TASK gives arsenic substituting for a threefold-coordinated silicon atom bonded to three nitrogen atoms close to the interface of SiO2 on Si3N4 (at a depth of 2.0 Å in amorphous Si3N4 from interface 1) (remark: one site in one model; the defect moves or rebonds away from this site; the same calculation in HSE06 missed its lab check) a thermodynamic charge-state transition energy (0/-2) measured from the valence band top of amorphous Si3N4 of 3.39 eV.